dimerized Si(100) (2×1) with a monolayer of Cl, one on each dimer atom, O atom (in O2S; bonded to S, and to Si of the surface) of reacted SO2 (inserted into a surface Si-Si bond), surface coverage 0.85 nm⁻²
functional: PBEsol ΔSCF on r²SCAN+rVV10 geometries
remark: not checked against measurements; other products may be lower
O 1s binding energy shift relative to O bonded to S in gas-phase SO₂: -2.50 eV

HfO2 on In-terminated InAs(001), O atom (bonded to 1 Hf at 2.00 Å and 2 In at 2.18 to 2.29 Å; 0.3 Å into the InAs from the interface) in a stack
functional: HSE06 ΔSCF
remark: atoms' shifts narrowly missed their lab check; one small model of the interface; includes this model's interface dipole
oxygen 1s binding energy minus its average over the interior of the amorphous HfO₂ layer: -1.24 eV

a-Ga₂O₃, O atom (of a hydroxyl; neighbours Ga at 1.90 Å (which has 4 O), Ga at 1.91 Å (5 O); H at 1.014 Å; 1.01 Å from the defect) at an O vacancy holding two H (charge +2; as one H on metal and a hydroxyl; the missing O was bonded to 4 Ga; nearest metals Ga at 1.8 Å, Ga at 2.1 Å, Ga at 2.2 Å, Ga at 2.4 Å and Ga at 3.3 Å)
functional: r²SCAN ΔSCF
remark: a learned potential made the glass; without the cell's charged background, about 0.2 eV higher per unit of positive charge
E_B(O 1s) − ⟨E_B(O 1s, defect-free film)⟩: 1.60 eV

a-InGaZnO (In:Ga:Zn = 3:1:2), O atom (of a hydroxyl; neighbours Zn at 2.00 Å (which has 4 O), In at 2.21 Å (5 O), In at 2.27 Å (6 O); H at 0.971 Å; 0.97 Å from the defect) at interstitial H (charge +1; as a hydroxyl; nearest metals Zn at 2.2 Å, Ga at 2.5 Å, In at 2.6 Å, In at 2.9 Å and In at 2.9 Å)
functional: r²SCAN ΔSCF
remark: a learned potential made the glass; without the cell's charged background, about 0.2 eV higher per unit of positive charge
E_B(O 1s) − ⟨E_B(O 1s, defect-free film)⟩: 1.67 eV

bare Al(111), O atom (in MoO2; bonded to Mo, and to 2 Al of the surface; one of 2 alike) of the adsorbed product of the step MoO2Cl* → MoO2* + Cl* (earlier: MoO2Cl2 dissociates at its bond to Cl), coverage 0.91 per nm²
functional: RPBE ΔSCF on r²SCAN+rVV10 geometries
remark: not checked against measurements; the product may have lower forms
BE(O 1s) + Φ(adsorbate-free surface) − BE(O 1s, O bonded to Mo in MoO₂Cl₂ gas): -4.16 eV

amorphous Ga-Zn-O with Ga:Zn = 1:1, O atom (neighbours Ga at 1.88 Å (which has 4 O), Ga at 1.91 Å (4 O), Zn at 2.13 Å (4 O), Zn at 2.28 Å (4 O); 2.75 Å from the defect) at interstitial H (charge -1; as H on metal; nearest metals Zn at 1.6 Å, Ga at 2.6 Å, Zn at 2.6 Å, Zn at 3.0 Å and Ga at 3.1 Å)
functional: HSE06 ΔSCF on r²SCAN geometries
remark: not checked against measurements; a learned potential made the glass; usually not the lowest form at this charge; without the cell's charged background, about 0.2 eV higher per unit of positive charge
E_B(O 1s) − ⟨E_B(O 1s, defect-free film)⟩: -0.15 eV

amorphous Ga-Zn oxide (Ga:Zn = 5:1), O atom (neighbours Ga at 1.82 Å (which has 4 O), Ga at 1.83 Å (4 O), Zn at 2.11 Å (5 O); 2.65 Å from the defect) at an O vacancy (charge +2; the missing O was bonded to 3 Ga; nearest metals Ga at 2.3 Å, Ga at 2.3 Å, Ga at 2.6 Å, Ga at 2.8 Å and Ga at 3.5 Å)
functional: r²SCAN ΔSCF
remark: not checked against measurements; a learned potential made the glass; without the cell's charged background, about 0.2 eV higher per unit of positive charge
E_B(O 1s) − ⟨E_B(O 1s, defect-free film)⟩: -0.23 eV

pristine (0001) facet of α-phase Al₂O₃, O atom (in C5HF6O2; bonded to C, and to Al of the surface; one of 2 alike) of reacted hexafluoroacetylacetone (enol) (split into C5HF6O2 (on Al) and H (on O)), surface coverage 0.73 nm⁻²
functional: PBEsol ΔSCF on r²SCAN+rVV10 geometries
remark: not checked against measurements; other products may be lower; less sure, as electrons probably drifted into a level that the hole pulls down
core-level O 1s binding-energy shift (relative to O bonded to C in gaseous Hhfac): -0.48 eV

bare Rh(111), O atom (bonded to H and C) of intact adsorbed acetic acid, coverage 1.01 per nm²
functional: PBEsol ΔSCF on r²SCAN+rVV10 geometries
remark: not checked against measurements
oxygen 1s binding energy plus the work function of the adsorbate-free surface, relative to the 1s binding energy of oxygen bonded to hydrogen and carbon in AcOH vapor: -1.85 eV

a-InGaZnO₄, O atom (neighbours Ga at 1.96 Å (which has 4 O), In at 2.12 Å (5 O), Zn at 2.16 Å (4 O), In at 2.23 Å (5 O); 2.07 Å from the defect) at an O vacancy holding one H (charge -1; as H on metal; the missing O was bonded to 1 In, 2 Ga and 1 Zn; nearest metals Ga at 1.8 Å, Ga at 2.1 Å, In at 2.3 Å, Zn at 2.4 Å and In at 3.7 Å)
functional: r²SCAN ΔSCF
remark: not checked against measurements; a learned potential made the glass; metals trap two of the electrons, and in HSE06 such forms are almost never as stable as charge +1; without the cell's charged background, about 0.2 eV higher per unit of positive charge
E_B(O 1s) − ⟨E_B(O 1s, defect-free film)⟩: 0.60 eV

HfO₂ on the In-terminated InP(001) surface, O atom (bonded to 3 Hf at 2.11 to 2.38 Å and 1 In at 2.14 Å; 1.5 Å into the amorphous HfO2 from the interface) in a stack
functional: PBEsol ΔSCF on HSE06 geometries
remark: atoms' shifts narrowly missed their lab check; one small model of the interface
oxygen 1s binding energy minus its average over the interior of the amorphous HfO₂ layer: 0.11 eV
initial-state component of the oxygen 1s chemical shift from the mean peak position inside the amorphous HfO₂: 0.35 eV
final-state contribution to the O 1s core-level shift relative to the mean line inside the amorphous HfO₂: -0.24 eV

Mo(110)/a-Al₂O₃/Mo(110) stack with 6.2 extra O atoms per nm², O atom (bonded to 2 Al at 1.69 to 1.72 Å with an angle of 141°; 2.5 Å from the defect's centre; 2.6 Å into the amorphous Al2O3 from the electrode's outer plane) at a Mo vacancy (0.3 Å outside the electrode's outer plane) in a stack
functional: LAK ΔSCF on r²SCAN geometries
remark: atoms' shifts narrowly missed their lab check; one small model of the interface; the stack has a lower, rebuilt form
ΔBE (O 1s, same atom, with defect minus without): -0.67 eV